With PBE, we obtain for Li4Cl3Br in Cmmm (-3% uniaxial strain along [100]) a lattice constant a of 7.189 Å, a b of 10.60 Å, a lattice constant c of 3.719 Å, a theoretical density of 2.509 g/cc, an average distance from each atom to its closest neighbor of 2.574 Å and a shortest Cl–neighbor distance in the first coordination shell of 2.538 Å.